{"compound": "indium gallium aluminum phosphide In₂GaAlP₄", "space_group": "P3m1, No. 156", "system": "under an applied pressure of 8 GPa", "method": "DFT-HSE06", "frequency of the lowest Γ-point optical mode (negative values denote imaginary frequencies) [cm⁻¹]": 41.59}
{"compound": "B₂NP", "space_group": "P-4m2, No. 115", "system": "under an applied pressure of 2 GPa", "method": "DFT-HSE06", "calculated electronic band gap [eV]": 2.13}
{"compound": "W₂NbCN₂", "space_group": "Imm2, No. 44", "method": "DFT-HSE06", "formation energy from the elements [eV/atom]": -0.40}
{"compound": "Pd₅GeP", "space_group": "P4/mmm, No. 123", "method": "SevenNet-0 (machine-learned potential)", "volume [Å3/atom]": 15.3}